Crystal, Space group, Case, Method, Remark, Result
F on O's site in amorphous In-Ga-Zn oxide (In:Ga:Zn = 3:2:1), -, "charge +1, as a fluoride ion, with F bonded to Ga at 1.93 Å, Zn at 1.97 Å, In at 2.40 Å", DFT (r2SCAN), a learned potential made the glass, "highest harmonic wavenumber of the defect's atoms, with the host held 433 cm-1; Bader charge of that F -0.79 e"
beta-Ga2O3, C2/m, "Sb on Ga's site, in its lowest form at each charge", hybrid DFT (HSE06), not checked against measurements, "relaxation volume (charge +2, Fermi level at the valence band top) 5.5 Å³; relaxation volume (charge +2, Fermi level at the conduction band bottom) 20.3 Å³; slope of the formation energy with tensile biaxial strain in the (001) plane (charge +2, Fermi level at the valence band top) -78 meV/%; slope of the formation energy with tensile strain under uniaxial stress along [100] (charge +2, Fermi level at the valence band top) 2 meV/%"
alpha-aluminium oxide, R-3c, "Re_Al, charge +1, 3 unpaired electrons, no free-carrier scattering, 1e20 defects/cm³, 300 K, relaxation-time approximation", r2SCAN + T-matrix and Boltzmann transport, this method missed its lab check on dopants that give free carriers; the defect's scattering is probably a little low; leaves out scattering by the defect's spin or reorientation; may not be converged in the phonon mesh, phonon frequency (below which 50% of the heat is carried) 5.3 THz; phonon mean free path (below which 50% of the heat is carried) 28 nm
"bare, unpassivated amorphous InGaZnO4", -, "surface O atom (bonded to 2 Ga, and to Zn of the adsorbate; 0.3 Å below the adsorbate-free surface's top heavy atom) beside intact adsorbed ZnMe2, coverage 0.86 per nm²", r2SCAN on r2SCAN+rVV10 geometries, "one small patch, and a learned potential made the glass; at best metastable, as a reacted form is lower", "Bader charge of O (ground state) -1.24 e; Bader charge of O (with the core hole, counting its charge) -0.76 e"
amorphous HfO2 surface with an OH density of 6.7 nm⁻², -, "reaction CH3S* + H* → MeSH at a full inhibitor layer of methanethiol (bound by MeSH + OH* → CH3S* + H2O; 3.3 per nm²), 1.19 nm² cell", transition-state theory on rev-vdW-DF2//r2SCAN+rVV10, r2SCAN+rVV10 missed its lab check on layers' densities and losses; an unconfirmed saddle; one patch of a glass that a learned potential made; with estimated vibrations, "log10 of the net rate per site in s⁻¹, ignoring competing reactions (150 °C) -4.6; log10 of the net rate per site in s⁻¹, ignoring competing reactions (250 °C) -0.5; log10 of the net rate per site in s⁻¹, ignoring competing reactions (350 °C) 2.3; log10 of the net rate per site in s⁻¹, ignoring competing reactions (450 °C) 4.3"
α-cristobalite SiO2(101) with OSiMe3 and OH coverages of 2.4 and 2.4 nm⁻², -, "C atom (in a molecule with no bond to the surface; bonded to H and 2 C; one of 5 alike) of intact adsorbed aniline, coverage 0.61 per nm²", PBEsol ΔSCF on r2SCAN+rVV10 geometries, not checked against measurements; one of several forms of this termination, "core-level C 1s binding-energy shift (relative to C bonded to H and 2 C in gaseous aniline, 1.39 and 1.40 Å from its heavy neighbours) -0.80 eV"
O vacancy occupied by a single H atom in amorphous In-Ga-Zn-O (In:Ga:Zn = 10:1:1), -, "mean over 5 sites with 4 In around the site, Fermi level at the conduction band minimum, against ½O2 and ½H2", hybrid DFT (HSE06), "a learned potential made the glass; not checked against measurements; some of its traps are shallow in r2SCAN, and may ionise in a larger cell", formation energy (charge -1) 4.70 eV
"clean Ge(001)-2×1, strained by −1.5% in its plane", -, "reaction SiHCl3(g) → SiHCl2* + Cl* (dissociative adsorption; the two halves go to the two atoms of one dimer) at whichever two nearby dimer atoms give the lowest path (bare Ge and bare Ge), 2.48 nm² cell", transition-state theory on HSE06-D3(BJ)//r2SCAN+rVV10, r2SCAN+rVV10 missed its lab check on barriers, "log10 of the rate of crossing the barrier in s⁻¹ (from the gas at 1 Torr, per free site, 300 °C) 1.6; log10 of the rate of crossing the barrier in s⁻¹ (from the gas at 1 Torr, per free site, 400 °C) 1.5; log10 of the rate of crossing the barrier in s⁻¹ (from the gas at 1 Torr, per free site, 500 °C) 1.5; log10 of the rate constant of crossing the barrier in s⁻¹ (from the adsorbed state, 300 °C) 8.5; log10 of the rate constant of crossing the barrier in s⁻¹ (from the adsorbed state, 400 °C) 8.9; log10 of the rate constant of crossing the barrier in s⁻¹ (from the adsorbed state, 500 °C) 9.3"